Computed values

## monoclinic ordered In0.5Ga0.5AlO3 in Cm, No. 8, (010) biaxial strain, ε = +4.5%
PBEsol results
longest O–X distance (X = first-shell neighbor): 2.249 Å
strain along the (010) plane normal: -2.197 %

## HfTiO4 in Pmmm
r²SCAN results
longest O–X distance (X = first-shell neighbor): 2.084 Å